## amorphous SiO2 with 4.1 OH per nm², reaction O-H* + WF6 → O-WF5* + HF at a full inhibitor layer of bis(dimethylamino)dimethylsilane (bound by SiMe2(NMe2)2 + H* → SiC4H12N* + C2H7N; 2.1 per nm²), 1.45 nm² cell
r2SCAN+rVV10 results
remark: one patch of a glass that a learned potential made; the slab has a lower form
reacting H-F distance at the transition state: 1.19 Å
reacting W-O distance at the transition state: 1.98 Å
reacting O-H distance at the transition state (shortest of 3): 1.01 Å
reacting O-H distance at the transition state (longest of 3): 1.54 Å
reacting W-F distance at the transition state: 2.14 Å